FePdOTe (space group P4/nmm), at 300 K by r²SCAN -> 50% quantile of the κL-weighted phonon frequency distribution for a 100 nm grain size 80 cm⁻¹, 90% quantile of the κL-weighted phonon frequency distribution for a 100 nm grain size 264 cm⁻¹
ZnSiTeO₆ (space group P3̄1c), at 600 K by r²SCAN -> lattice thermal conductivity along the a axis 4.5 W/(m K), LTC along the b-axis 4.5 W/(m K), κ_lat (c axis) 2.8 W/(m K)
ordered Ga₀.₅Al₀.₅O (space group R3̄m) by r²SCAN (remark: without LO-TO splitting) -> ω_max(Γ) 726 cm⁻¹
double perovskite Ba₂GdNbO₆ (space group I4/m) by r²SCAN -> phonon free energy at 50 K 50 meV/atom, phonon free energy at 100 K 46 meV/atom, phonon free energy at 200 K 32 meV/atom, phonon free energy at 298 K 8 meV/atom, phonon free energy at 600 K -104 meV/atom, phonon free energy at 1000 K -310 meV/atom
filled skutterudite CeFe4P12 (space group Im-3), electrons by r2SCAN+SOC (remark: The undoped crystal's own electrons and holes change the coefficient by 10 μV/K or more up to 10¹⁸ per cm³ at 300 K, up to 10²⁰ at 600 K and up to 10²¹ at 900 K, and the second set's often at heavier doping and lower temperature too. Those values, of which some even have their sign reversed, hang on the gap, and on giving electrons and holes the same relaxation time. r2SCAN usually makes a gap too narrow; The electrons are so heavy that they may hop rather than move in bands, which the calculation assumes) -> Seebeck coefficient at 900 K and a carrier concentration of 1e+18 cm⁻³ 310 μV K⁻¹, Seebeck coefficient at 900 K and a carrier concentration of 1e+19 cm⁻³ 315 μV K⁻¹, Seebeck coefficient at 900 K and a carrier concentration of 1e+20 cm⁻³ 346 μV K⁻¹, Seebeck coefficient at 900 K and a carrier concentration of 1e+21 cm⁻³ -32 μV K⁻¹
ordered Mg₀.₅Hg₀.₅Se (space group Pmn2₁) by r2SCAN+rVV10 -> mean atomic volume 27.4 A^3/atom
ZnMnWO₆ (space group P4₂nm) by r2SCAN+U -> highest phonon frequency ω_max 874 cm⁻¹, first moment of the normalized phonon density of states 389 cm⁻¹, Debye temperature from the mean lattice vibrational frequency 746 K, max. phononic bandgap width 50 cm⁻¹, ZPE 72.3 meV/atom, constant-volume specific heat capacity at 298 K 0.413 J/(g K)
Mg₅ZnO₆ (space group C2/m), mobile holes (h⁺) by HSE06+SOC -> Seebeck coefficient at 600 K and a carrier concentration of 1e+18 cm⁻³ 700 μV K⁻¹, Seebeck coefficient at 600 K and a carrier concentration of 1e+19 cm⁻³ 502 μV K⁻¹, Seebeck coefficient at 600 K and a carrier concentration of 1e+20 cm⁻³ 310 μV K⁻¹, Seebeck coefficient at 600 K and a carrier concentration of 1e+21 cm⁻³ 160 μV K⁻¹
Li6CoO4 (space group P42/nmc), at 600 K by r2SCAN+U -> lattice thermal conductivity along the a axis 3.0 W/(m K), LTC along the b-axis 3.0 W/(m K), κ_lat (c axis) 3.4 W/(m K)
Cs₆AlSb₃ (space group P2₁/m), at 300 K by r2SCAN+rVV10 -> frequency ω at which the normalized cumulative κL reaches 50% 19 cm⁻¹, frequency ω at which the normalized cumulative κL reaches 90% 59 cm⁻¹
ScOF (space group P2₁/c), at 600 K by r²SCAN -> force from third-order IFCs as % of that from second-order IFCs at classical thermal displacements 22, percentage contribution of four-phonon processes to the scattering of heat-carrying phonons 12, wave-like tunneling share of κL in percent 23
MgNiGa₄O₈ (space group R3m) by r2SCAN+U and HSE06 -> static dielectric constant κ 10.0
ordered Hf₀.₅Zr₀.₅O₂ (space group Cmmm) by r²SCAN (remark: without LO-TO splitting) -> ω_max(Γ) 789 cm⁻¹
alpha-Hg₂MoO₄, at 300 K by r2SCAN+rVV10 -> force from third-order IFCs as % of that from second-order IFCs at classical thermal displacements 16, percentage contribution of four-phonon processes to the scattering of heat-carrying phonons 18, wave-like tunneling share of κL in percent 8
Hf₂RuPdSb₂ (space group I4̄2d) by r²SCAN -> average on-site harmonic force constant for hafnium 181 N/m, average on-site harmonic force constant for ruthenium 223 N/m, average on-site harmonic force constant for palladium 160 N/m, average on-site harmonic force constant for antimony 176 N/m
ordered NiGe₀.₁₂₅Si₀.₈₇₅ (space group P1̄), at 600 K by r²SCAN (remark: metallic, and in good metals electrons carry most of the heat; the lattice part leaves out scattering by electrons, so may be too high) -> lattice thermal conductivity along the a axis 3.9 W/(m K), LTC along the b-axis 3.8 W/(m K), κ_lat (c axis) 3.8 W/(m K)